crystal & symmetry & system & functional & remark & result & experiment \\
\hline
VBr$_{3}$ (vanadium bromide) & - & sheet, +1.5% biaxial strain in its plane & HSE06 & - & net magnetic moment 0.5 μB per atom & - \\
ScInO3 & R32 & - & r²SCAN & doubtful: it includes the strain energy of another functional's geometry & formation energy -2.8 eV per atom & - \\
Sc$_{2}$ZrO$_{5}$ (scandium zirconium oxide) & Cmc2$_{1}$, no. 36 & - & PBEsol & - & volume 13 Å³ per atom & - \\
CuCr$_{2}$O$_{4}$ (copper chromium oxide) & Fd$\bar{3}$m, no. 227 & - & PBEsol & - & net magnetic moment 0.7 μB per atom & CuCr2O4 (tetragonally distorted normal spinel, I41/amd): saturation moment per atom = 0.071 μB \\
CuAu-ordered GaAlAs2 & P-4m2 & -1.5% biaxial strain in the (001) plane & LDA & - & mean electron effective mass 0.15 electron masses & - \\
ordered Hg$_{0.25}$Mg$_{0.75}$S & P3m1, no. 156 & - & PBE & - & mean electron effective mass 0.20 electron masses & - \\
RbMgF3 & Pm-3m & on the lattice of KMgF3 & PET-MAD-S 1.6 (machine-learned potential) & - & bulk modulus 102 GPa & - \\
SrCaO2 & R-3m & -1.2% uniaxial strain along [0001] & PBE & - & hole mass (harmonic mean over directions) 0.861 m_e; energy relative to the unstrained cell 1.118 meV/atom; uniaxial stress, positive in tension -1.860 GPa & - \\
CrWN$_{2}$ (chromium tungsten nitride) & P$\bar{3}$m1, no. 164 & - & MACE-MPA-0 (machine-learned potential) & - & formation energy -0.4 eV per atom & - \\
W$_{2}$MoN$_{3}$ (tungsten molybdenum nitride) & R3, no. 146 & +1.6% biaxial strain in the (0001) plane, other dimensions held & PBEsol & - & density of states within about 0.4 eV of the Fermi level 0.691 states/eV per atom; energy relative to the unstrained cell 9.390 meV/atom; mean in-plane stress, positive in tension 8.718 GPa & - \\
Na2SO & P31m & - & SevenNet-0 (machine-learned potential) & - & formation energy -1.0 eV per atom & - \\
GdNi2Si3 & P6/mmm & - & PBEsol & - & net magnetic moment 1.1 μB per atom & - \\
NiBrI & R3m & +3% biaxial strain in the (0001) plane & rev-vdW-DF2 & - & lattice constant a 3.911 Å; lattice constant c 17.99 Å; density 5.549 g/cm³; mean distance to the nearest neighbour 2.654 Å; shortest distance from Ni to its first shell of neighbours 2.631 Å; longest distance from Ni to its first shell of neighbours 2.700 Å & - \\
intermetallic CuZr & Cm, no. 8 & +1% biaxial strain in the (100) plane & PBE & - & lattice constant a 6.450 Å; lattice constant b 8.365 Å; lattice constant c 5.464 Å; density 7.263 g/cm³; mean distance to the nearest neighbour 2.672 Å; shortest distance from Zr to its first shell of neighbours 2.746 Å & unstrained CuZr (amorphous): density = 7.3 g/cm³ (metallic glass) \\
MgCd$_{3}$Se$_{2}$Te$_{2}$ & P3m1, no. 156 & - & AM05 & - & lowest optical phonon at the zone centre (negative if imaginary) 25.45 cm⁻¹ & - \\
Na6S5O & P31m & +3.6% biaxial strain in the (0001) plane & HSE06@PBE & - & calculated smallest direct gap 2.388 eV & - \\